[ωB97M-V//r2SCAN+rVV10] (110) CuCl surface, reaction Cu* + Cl* + 2 N2H4(g) → Cu vacancy + CuCl(N2H4)2(g) at a top Cu atom (originally bonded to 3 Cl), 1.60 nm² supercell (remark: not checked against measurements; the whole slab distorted, so it may not be the real surface): overall reaction energy per atom removed = 0.41 eV
[RPBE//r2SCAN+rVV10] MgF2 in its bulk form (space group P42/mnm), etch reaction MgF2(s) + 2 iPrOH(g) → Mg(OiPr)2(g) + 2 HF(g) (remark: only r2SCAN+rVV10 has a lab check's verdict): overall reaction energy per atom removed = 4.48 eV
[rev-vdW-DF2//r2SCAN+rVV10] α-AlF3(11-20), reaction Al* + 3 F* + 2 NH3(g) → Al vacancy + AlF3(NH3)2(g) at a top Al atom (originally bonded to 5 F), 1.39 nm² supercell (remark: not checked against measurements): overall reaction energy per atom removed = 0.97 eV
[ωB97M-V//r2SCAN+rVV10] bulk InF3 (space group R-3c), etch reaction InF3(s) + Htfac(g) → InF2(tfac)(g) + HF(g) (tfac = trifluoroacetylacetonate) (remark: only r2SCAN+rVV10 has a lab check's verdict): overall reaction energy per atom removed = 2.62 eV
[ωB97M-V//r2SCAN+rVV10] β-ZrF4(100) with one ZrF4 adunit, reaction Zr* + 4 F* + 2 HI(g) → ZrF2I2(g) + 2 HF(g) at the added Zr atom (originally bonded to 6 F), 1.54 nm² supercell (remark: r2SCAN+rVV10 missed its lab check on which materials etch): overall reaction energy per atom removed = 2.76 eV
[HSE06-D3(BJ)//r2SCAN+rVV10] GaF3(01-12) at its fivefold site, reaction Ga* + 3 F* + 3 SiH4(g) → Ga vacancy + GaH3(g) + 3 SiH3F(g) at a top Ga atom (originally bonded to 5 F), 2.01 nm² cell (remark: r2SCAN+rVV10 missed its lab check on which materials etch): overall reaction energy per atom removed = 2.75 eV
[RPBE//r2SCAN+rVV10] β-ZrF4(100) with one ZrF4 adunit, reaction Zr* + 4 F* + PEt3(g) → ZrF4(PEt3)(g) at the added Zr atom (originally bonded to 6 F), 1.54 nm² supercell (remark: not checked against measurements): overall reaction energy per atom removed = -0.71 eV
[rev-vdW-DF2//r2SCAN+rVV10] (101) ZnF2 surface, reaction Zn* + 2 F* + SiCl4(g) → Zn vacancy + ZnFCl(g) + SiFCl3(g) at a top Zn atom (originally bonded to 5 F), 1.32 nm² supercell (remark: r2SCAN+rVV10 missed its lab check on which materials etch): overall reaction energy per atom removed = 1.90 eV